Simulation summary

We ran ωB97M-V//r²SCAN+rVV10 on the reaction GaCl3 → GaCl2* + Cl* at a full inhibitor layer of (dimethylamino)trimethylsilane (bound by SiMe3(NMe2) + H* → SiC3H9* + C2H7N; 2.5 per nm²) on OH-terminated amorphous HfO2 (6.7 OH nm⁻²) (1.19 nm² cell) (remark: not checked against measurements; one patch of a glass that a learned potential made) and found that its transition-state energy relative to the separated reactants is -0.88 eV, its activation barrier relative to the adsorbed state is 1.21 eV, its shift of the transition-state energy by the inhibitor, inhibited less uninhibited surface, each at its best site is 0.84 eV and its ΔE_r for forming the adsorbed products from the non-interacting reactants is -0.89 eV.